DFT results

single Ca atom on freestanding 1H-MoTe2 monolayer with one Te vacancy in the top Te layer, relaxed adsorption geometry, approach from above / r2SCAN+rVV10 (remark: this method missed its lab check) / z coordinate relative to the sheet's mid-plane: 2.44 Å
clean (110) surface of GaAs, surface Ga atom (bonded to 3 As, and to Cl of the adsorbate; 0.6 Å below the adsorbate-free surface's top heavy atom) beside intact adsorbed Cl2, surface coverage 0.74 nm⁻² / r2SCAN ΔSCF on r2SCAN+rVV10 geometries (remark: its lab check passed, but had no case like this; at best metastable, as a reacted form is lower) / Ga 2p3/2 chemical shift referenced to the substrate's own Ga 2p3/2 line: 0.27 eV / Ga 2p3/2 initial-state shift vs. the substrate line: 0.10 eV / final-state contribution to the Ga 2p3/2 core-level shift relative to the substrate peak: 0.17 eV
reaction MoH2Cp2(g) + 13 O2(g) → Mo(s) + 10 CO2(g) + 6 H2O(g) / ωB97M(2) with measured sublimation enthalpies (remark: the same calculation in ωB97M-V missed its lab check) / heat of reaction at 298 K (ΔH): -57.37 eV
monoclinic HfO2 in P21/c, Y replacing Hf paired with the Li interstitial, charge 0, atom: Y with 7 O at 2.16 to 2.38 Å, part of the defect / HSE06 ΔSCF on r2SCAN geometries (remark: such values missed their lab check, which had only other elements) / ΔEB(Y 3d) relative to Y_Hf (q = -1): 0.33 eV
layered hexagonal (held flat) Al0.75Sc0.25N with P on 4.17% of the anion sites, stress-free, one quasi-random Al36Sc12P2N46 cell / LDA (remark: not checked against measurements) / a-axis length: 3.400 Å / cell length c: 4.280 Å
a-InZnO (In:Zn = 2:1), O atom (neighbours In at 2.07 Å (which has 5 O), In at 2.08 Å (6 O), In at 2.14 Å (6 O), Zn at 2.20 Å (5 O)), sample 8, generated by quenching, no defect introduced / r2SCAN ΔSCF (remark: not checked against measurements; a learned potential made the glass) / O 1s core-level binding energy shift relative to the O average in the defect-free film: -0.55 eV
bare Al(111) substrate, ordered monolayer of the carboxylic acid C11H5F17O2 (R-COOH → RCOO* + ½ H2, R = 1H,1H,2H,2H-perfluorodecyl), Γ = 2.9 molecules nm⁻², 1/cell / r2SCAN+rVV10 on rev-vdW-DF2 geometries (remark: not checked against measurements; a thicker slab binds a little more weakly) / monolayer formation energy per molecule from the uncoated substrate and the vapor (negative values favorable): -2.58 eV
tetragonal SrTiO3, Co replacing Ti, charge +1, spin 1, about C1 symmetry, nucleus: Ti with 6 O at 1.84 to 2.11 Å, 3.96 Å from the atom with the most spin / PBEsol on HSE06 geometries (remark: not checked against measurements; a lower, rearranged state exists; some of the distortion may be the host's own) / CQ(⁴⁷Ti): 13.7 MHz